{"formula": "WCl6", "sg": "P-3m1", "xc": "r2SCAN+rVV10", "average W vibrational frequency ωav [cm-1]": 140, "average Cl vibrational frequency ωav [cm-1]": 196}
{"formula": "silver zinc scandium fluoride AgZnScF6", "sg": "P-31c, No. 163", "xc": "DFT (r2SCAN)", "average Ag vibrational frequency ωav [cm-1]": 79, "average Zn vibrational frequency ωav [cm-1]": 182, "average Sc vibrational frequency ωav [cm-1]": 297, "average F vibrational frequency ωav [cm-1]": 273}
{"formula": "KBaB5O9", "sg": "P2_1/c, No. 14", "xc": "DFT (r2SCAN)", "average K vibrational frequency ωav [cm-1]": 133, "average Ba vibrational frequency ωav [cm-1]": 103, "average B vibrational frequency ωav [cm-1]": 892, "average O vibrational frequency ωav [cm-1]": 556}
{"formula": "Cu4Al intermetallic", "sg": "P2_13, No. 198", "xc": "DFT (r2SCAN)", "average Cu vibrational frequency ωav [cm-1]": 156, "average Al vibrational frequency ωav [cm-1]": 309}
{"formula": "NiRhAsO6", "sg": "P-31c, No. 163", "xc": "r2SCAN+U", "mean vibrational frequency [cm-1]": 405, "Debye temperature from the mean phonon frequency [K]": 777, "largest phonon band gap [cm-1]": 46, "energy of zero-point lattice vibrations [meV/atom]": 75.3, "specific heat at constant volume at 298 K [J/(g K)]": 0.486}
{"formula": "rosiaite (PbSb2O6)", "xc": "DFT (r2SCAN)", "average Pb vibrational frequency ωav [cm-1]": 67, "average Sb vibrational frequency ωav [cm-1]": 235, "average O vibrational frequency ωav [cm-1]": 451}
{"formula": "FeCo6Al5 intermetallic", "sg": "Cmmm, No. 65", "xc": "DFT (r2SCAN)", "average Fe vibrational frequency ωav [cm-1]": 236, "average Co vibrational frequency ωav [cm-1]": 224, "average Al vibrational frequency ωav [cm-1]": 329}
{"formula": "copper cadmium gallium sulfide CuCdGaS3", "sg": "Cm, No. 8", "xc": "DFT (r2SCAN)", "average Cu vibrational frequency ωav [cm-1]": 112, "average Cd vibrational frequency ωav [cm-1]": 99, "average Ga vibrational frequency ωav [cm-1]": 176, "average S vibrational frequency ωav [cm-1]": 268}
{"formula": "AgPb2Br5", "sg": "C2/c", "xc": "r2SCAN+rVV10", "average Ag vibrational frequency ωav [cm-1]": 65, "average Pb vibrational frequency ωav [cm-1]": 51, "average Br vibrational frequency ωav [cm-1]": 93}
{"formula": "lanthanum magnesium phosphide La6Mg23P", "sg": "Fm-3m, No. 225", "xc": "DFT (r2SCAN)", "average La vibrational frequency ωav [cm-1]": 85, "average Mg vibrational frequency ωav [cm-1]": 186, "average P vibrational frequency ωav [cm-1]": 225}
{"formula": "1T-ZrSe2", "xc": "r2SCAN+rVV10", "average Zr vibrational frequency ωav [cm-1]": 149, "average Se vibrational frequency ωav [cm-1]": 148}
{"formula": "AuCN", "sg": "P6mm, No. 183", "xc": "r2SCAN+rVV10", "average Au vibrational frequency ωav [cm-1]": 93, "average C vibrational frequency ωav [cm-1]": 737, "average N vibrational frequency ωav [cm-1]": 623}
{"formula": "zinc antimonide Zn3Sb2", "sg": "C2/m, No. 12", "xc": "r2SCAN+rVV10", "average Zn vibrational frequency ωav [cm-1]": 124, "average Sb vibrational frequency ωav [cm-1]": 118}
{"formula": "rubidium lithium cobalt hydride Rb2LiCoH6", "sg": "P-3m1, No. 164", "xc": "DFT (r2SCAN)", "average Rb vibrational frequency ωav [cm-1]": 74, "average Li vibrational frequency ωav [cm-1]": 387, "average Co vibrational frequency ωav [cm-1]": 218, "average H vibrational frequency ωav [cm-1]": 1070}
{"formula": "Ta5W3", "sg": "P4/mmm", "xc": "DFT (r2SCAN)", "average Ta vibrational frequency ωav [cm-1]": 141, "average W vibrational frequency ωav [cm-1]": 145}
{"formula": "strontium ruthenium oxide Sr4Ru4O11", "sg": "P1, No. 1", "xc": "DFT (r2SCAN)", "mean vibrational frequency [cm-1]": 292, "Debye temperature from the mean phonon frequency [K]": 560, "largest phonon band gap [cm-1]": 46, "energy of zero-point lattice vibrations [meV/atom]": 54.2, "specific heat at constant volume at 298 K [J/(g K)]": 0.421}
{"formula": "gamma-TiAl", "xc": "DFT (r2SCAN)", "average Ti vibrational frequency ωav [cm-1]": 217, "average Al vibrational frequency ωav [cm-1]": 274}
{"formula": "bismuth gallium chromium sulfide BiGaCr2S6", "sg": "P2_1/m, No. 11", "xc": "DFT (r2SCAN)", "average Bi vibrational frequency ωav [cm-1]": 79, "average Ga vibrational frequency ωav [cm-1]": 180, "average Cr vibrational frequency ωav [cm-1]": 228, "average S vibrational frequency ωav [cm-1]": 257}
{"formula": "NaZnPO4", "sg": "P2_1/c, No. 14", "xc": "DFT (r2SCAN)", "average Na vibrational frequency ωav [cm-1]": 194, "average Zn vibrational frequency ωav [cm-1]": 188, "average P vibrational frequency ωav [cm-1]": 643, "average O vibrational frequency ωav [cm-1]": 506}
{"formula": "RbCa(CO3)F", "sg": "P-62m", "xc": "DFT (r2SCAN)", "average Rb vibrational frequency ωav [cm-1]": 78, "average Ca vibrational frequency ωav [cm-1]": 241, "average C vibrational frequency ωav [cm-1]": 1006, "average O vibrational frequency ωav [cm-1]": 477, "average F vibrational frequency ωav [cm-1]": 208}
{"formula": "calcite-type ScBO3", "sg": "R-3c, No. 167", "xc": "DFT (r2SCAN)", "average Sc vibrational frequency ωav [cm-1]": 268, "average B vibrational frequency ωav [cm-1]": 892, "average O vibrational frequency ωav [cm-1]": 506}
{"formula": "silver magnesium titanium sulfide Ag2MgTiS4", "sg": "I-4, No. 82", "xc": "DFT (r2SCAN)", "average Ag vibrational frequency ωav [cm-1]": 66, "average Mg vibrational frequency ωav [cm-1]": 246, "average Ti vibrational frequency ωav [cm-1]": 270, "average S vibrational frequency ωav [cm-1]": 237}
{"formula": "Y5Mo2O12", "sg": "Pmn21", "xc": "r2SCAN+U", "average Y vibrational frequency ωav [cm-1]": 189, "average Mo vibrational frequency ωav [cm-1]": 248, "average O vibrational frequency ωav [cm-1]": 425}
{"formula": "Bi3NF6", "sg": "Pbcm, No. 57", "xc": "DFT (r2SCAN)", "average Bi vibrational frequency ωav [cm-1]": 106, "average N vibrational frequency ωav [cm-1]": 519, "average F vibrational frequency ωav [cm-1]": 220}